MgZrNi2 [P4/mmm, no. 123] by r2SCAN → formation energy from the elements -0.3 eV/atom
Rb4GeS4 [P4_2/nmc, no. 137] by r2SCAN+rVV10 → formation energy from the elements -1.2 eV/atom